| Crystal | Symmetry | Case | Theory | Remark | Effective mass of electrons [mₑ] | experiment |
|---|---|---|---|---|---|---|
| trigonal Ga₂AlAs₂P | P3m1 | - | HSE06 | - | 0.17 | - |
| open-framework Si (Si24) | Cmcm | +1.6% uniaxial strain along [001], other dimensions held | GFN1-xTB (tight binding) | doubtful: the result may have an error that comes from the set-up or the analysis | 0.41 | unstrained Si (phase not stated): electron mass 0.19 m_e (light electrons (smaller of two masses)) |
| triclinic C₁₆H₈N₂ | P1̄ | under an applied pressure of 3 GPa | LDA | - | 1.60 | - |
| GeH3BrClF | Pnma | - | HSE06+D3(BJ) | - | 2.26 | - |
| orthorhombic BaTi₂O₅ | Pnma | under biaxial strain of +0.75% in the (100) plane | PBEsol | - | 1.86 | - |
| trigonal Mg₆SeS₂Te₃ | P31m | under biaxial strain of +1% in the (0001) plane | PBEsol | - | 0.22 | - |
| zinc-blende CdS | - | +2% uniaxial deformation along [110] | mBJ | - | 0.25 | unstrained CdS (P63mc): electron mass 0.2 m_e (0 K) |
| Pb2Zn3Te5 | R3m | at 3 GPa | BEEF-vdW | - | 0.61 | - |